K$_2$Li$_2$SeTe [P4mm] by r2SCAN+D3(BJ) -> m$_h$* (harmonic average over directions) 0.929 m₀